Computed values

| crystal | theory | remark | base-10 logarithm of an upper limit to the limiting high-pressure rate constant k∞ in cm³ molecule⁻¹ s⁻¹ at 100 °C | base-10 logarithm of an upper limit to the limiting high-pressure rate constant k∞ in cm³ molecule⁻¹ s⁻¹ at 200 °C | base-10 logarithm of an upper limit to the limiting high-pressure rate constant k∞ in cm³ molecule⁻¹ s⁻¹ at 300 °C | base-10 logarithm of an upper limit to the limiting high-pressure rate constant k∞ in cm³ molecule⁻¹ s⁻¹ at 400 °C |
|---|---|---|---|---|---|---|
| ligand redistribution TiHF3(g) + AlH3(g) → TiH2F2(g) + AlH2F(g) | collision-limit rate theory on ωB97M-V//ωB97X-D3(BJ) | not checked against measurements; no saddle was found, and the real rate may be far lower; one step's saddle wasn't found in DFT | -12.0 | -11.2 | -10.7 | -10.3 |